Calculated properties

A Mg–W defect pair (MgHf–WHf) in Hf1 O4 Zr1 [#7] (polar orthorhombic phase, Hf and Zr in alternate (001) planes, charge +1, spin 1/2, about C1 symmetry, nucleus: Zr with 7 O at 2.02 to 2.28 Å, 2.28 Å from the atom with the most spin) was studied in r2SCAN on HSE06 geometries, where its e²qQ/h (⁹¹Zr) equals -32.0 MHz and its spin density integrated over the atom's Voronoi cell equals -0.012 electrons. A Ge dopant on a Ni site (GeNi) in Ni3 Si1 [#221] (rich limits set by the pure elements or spontaneous vacancies, ignoring other compounds) was studied in optB86b-vdW on r2SCAN geometries (remark: not checked against measurements), where its Ge impurity formation energy in the Ni-rich limit, referenced to bulk Ge equals 0.63 eV and its Ge impurity formation energy in the Si-rich limit, referenced to bulk Ge equals 0.03 eV. Within r²SCAN, a Fe interstitial defect (Fe_{i}) in monoclinic HfO2 (net spin 4 μB at charge +2 and 3 μB at charge +1) (remark: the spin is unsure; a lower electronic state was found; from an extrapolated curve; such barriers missed their lab check, and real ones can be far lower) is found to have a classical electron capture barrier at charge +2 from the configuration coordinate diagram of 0.46 eV. Au_3 on clean RuAl(110) (lowest form found, unreacted with the surface) was studied in r2SCAN+rVV10 (remark: this method missed its lab check; the program warned about an electronic state; the slab's magnetism may be an artefact), where its average adatom–adatom binding energy per atom of the cluster, isolated-adatom reference (positive = attractive) equals 0.12 eV, its detachment energy of one atom to an isolated adatom equals 0.27 eV, its E_f/atom, referenced to the bulk metal equals 0.02 eV and its per-atom atomization energy of the supported cluster, to free atoms and the bare surface equals 3.80 eV. Within r²SCAN, an O atom (bonded to 5 Zn; to 4 Zn without the defect; 3.59 Å from the defect) at interstitial H (charge +1; as a hydroxyl; nearest metals Zn at 2.4 Å, Zn at 2.4 Å, Zn at 2.5 Å, Zn at 2.8 Å and Zn at 2.8 Å) in amorphous ternary oxide containing indium and zinc in a mole ratio of 1 to 5 (remark: not checked against measurements; a learned potential made the glass; without the cell's charged background, about 0.2 eV higher per unit of positive charge; with the core hole its sign may differ) is found to have an initial-state O 1s binding energy relative to the average for oxygen in the defect-free film of 0.18 eV and an initial-state O 1s core-level binding energy shift relative to the same atom in the defect-free structure of -0.11 eV. Within HSE06-D3(BJ)//r2SCAN+rVV10 with a ωB97M-V cluster correction, the etch step H2O2(g) → H2O (near the surface, with no covalent bond to it) + O (on the site's own Si and its neighbour Si), with the surface's Si-Si (the named bond) parted (the first reaction of H2O2 near the Si-Si chain bond of (*Si)(*SiH)2Si(OH)) on slab of Si(110) whose top-layer atoms are each capped with one H (1.25 nm² cell) (remark: not checked against measurements) is found to have an E_ads = E(surface + reactant) − E(surface) − E(reactant) of -0.35 eV and a reaction energy from separated reactants to product of -5.27 eV. Ruddlesden-Popper-type Ba4Zr3O10 ((001) film at 0% biaxial strain, space group Cmce, the ideal Ruddlesden-Popper cell's axes a ≤ b) was studied in LDA (remark: the same calculation in r2SCAN+rVV10 missed its lab check; its symmetry isn't settled; r2SCAN+rVV10 missed a lab check of how strain shifts anatase's soft mode), where its soft-mode frequency (E ∥ a) equals 99 cm^-1, its soft-mode frequency ωs in the b direction equals 99 cm^-1, its soft-mode frequency along the c axis equals 133 cm^-1, its soft-mode fraction of the ionic dielectric tensor component ε_ion,aa equals 0.39, its soft-mode share of the b-axis lattice permittivity equals 0.39 and its Δε_soft/ε_ion along c equals 0.45. Cu on Zn's site next to N on O's site in wurtzite ZnO [P63mc] (charge +3, spin 1/2, about Cs symmetry, nucleus: Zn with 3 O at 1.91 Å, 3.16 Å from the atom with the most spin, mean of 2 alike) was studied in HSE06 (remark: may be spin-contaminated; the isotropic part lacks core polarization), where its smallest-magnitude principal value of the ⁶⁷Zn hyperfine tensor equals 2.23 MHz, its middle ⁶⁷Zn A-tensor principal value (ordered by magnitude) equals 2.34 MHz and its largest-magnitude principal value of the ⁶⁷Zn hyperfine tensor equals 6.63 MHz.